GaAs, titanium on the gallium site, charge +1 | hybrid DFT (HSE06) (remark: from a small supercell, whose images affect the defect strongly) | radial distance R of the 4 nearest As atoms from Ti 2.47 Å | Ti–As stretching force constant for the 4 nearest As neighbors 7.3 eV/Å²
AlAs, titanium on the aluminum site, charge +1 | DFT-PBEsol | radial distance R of the 4 nearest As atoms from Ti 2.46 Å | Ti–As stretching force constant for the 4 nearest As neighbors 7.3 eV/Å²
cubic BAs, titanium on the boron site, neutral, 1 unpaired electron, Ti relaxed off the site, like an interstitial beside a vacancy | DFT (r2SCAN) (remark: rough, as its electronic state depends on the k-points) | Ti–As distance for the 3rd nearest As atom among the neighbors of Ti and of its initial site 2.44 Å | Ti–As stretching force constant for the 3rd nearest As among the neighbors of Ti and of its initial site 9.0 eV/Å² | interatomic distance between Ti and the 4th nearest of the arsenic atoms neighboring it or its starting position 2.57 Å | Ti–As bond-stretching force constant (4th closest As atom among the neighbours of Ti and of its original site) 5.4 eV/Å² | length of the 5th to 6th shortest Ti···As contacts among As atoms neighboring Ti or its site before relaxation 2.61 Å | longitudinal spring constant between titanium and its 5th through 6th nearest arsenic atoms among the neighbors of its relaxed and initial positions 5.7 eV/Å²